Simulation summary

Calculations on the (100) surface of Mg2SnSiN4 (I-4) (4.7 Å film) with PET-MAD-S 1.6 (machine-learned potential) yield a surface formation energy of 1.75 J m⁻².
With r2SCAN+D3(BJ), we obtain for the (10-11) surface of ilmenite-type LiNbO3 (R-3) (13.0 Å film) a surface formation energy of 1.07 J m⁻².
Calculations on the (110) surface of CuBS2 (I-42d) (7.0 Å film) with PET-MAD-S 1.6 (machine-learned potential) yield a surface formation energy of 0.37 J m⁻².
With LDA, we obtain for In2Bi(11-20) surface (P-6m2) (13.6 Å thick) (remark: doubtful: it includes the strain energy of another functional's geometry) a surface formation energy of 0.46 J m⁻².